Simulation summary

LaHf2Ir2 [I4/mmm] by vdW-DF-cx => density of states within about 0.4 eV of the Fermi level 0.786 states/eV per atom
PtGaSi [P4/nmm], neutral Pt-on-Si antisite, 24-atom cell by hybrid DFT (HSE06) => density of states within about 0.4 eV of the Fermi level 0.303 states/eV per atom
Sc3IrGa3 [C2/m] by hybrid DFT (HSE06) => density of states within about 0.4 eV of the Fermi level 0.467 states/eV per atom
Ti2TaNbAl12 [P4/mmm] by DFT (PBEsol) => density of states within about 0.4 eV of the Fermi level 0.309 states/eV per atom, shear modulus (Hill average) 103.1 GPa, Young's modulus (Hill average) 241.9 GPa, elastic constant C11 229.6 GPa, elastic constant C12 97.96 GPa, elastic constant C13 49.45 GPa